First-principles data

## BaBiZnF7 (P21/c)
r2SCAN results
me*: 2.40 mₑ

## TlCmS2 (R-3m)
r2SCAN+rVV10 results
me*: 0.96 mₑ

## K3Ca2NbO6 (C2/m)
r2SCAN results
me*: 1.30 mₑ

## LaTa3O9 (P21/m)
r2SCAN results
me*: 0.88 mₑ